DFT results

Within r²SCAN+rVV10, HgZnCl₄ (I222) is found to have a crystal density of 4.28 g cm⁻³, a formation energy with respect to competing phases of 68 meV atom⁻¹ and a cohesive energy (E_coh) of 2.32 eV atom⁻¹.
K3SbS3 (P213) was studied in r²SCAN+rVV10, where its formation energy equals -1.17 eV atom⁻¹.
Within r²SCAN, KNaLa₁₆Ge₈Te₉ (P3m1) is found to have an average volume per atom of 33.4 Å³ per atom.
Within HSE06, zinc-blende ZnO is found to have a computed E_gap of 2.38 eV. Measurements on ZnO (F-43m) find a band gap of 3.27 eV (zinc blende).
Cu₁₂SnSi₅O₁₈ (P1) (non-spin-polarized) was studied in B3LYP, where its computed E_gap equals 2.41 eV.
Within r²SCAN+rVV10, Li₁₁Ga₄C₂₄ (P-3m1) is found to have a bulk modulus K of 109 GPa.
Within r²SCAN+rVV10, SnSe₅ (C2/m) is found to have a crystal density of 5.61 g cm⁻³, a formation energy with respect to competing phases of 102 meV atom⁻¹ and a cohesive energy (E_coh) of 2.95 eV atom⁻¹.
LiTlHgZnS₄ (I-4) was studied in r²SCAN, where its crystal density equals 5.43 g cm⁻³, its formation energy with respect to competing phases equals 8 meV atom⁻¹ and its cohesive energy (E_coh) equals 2.85 eV atom⁻¹.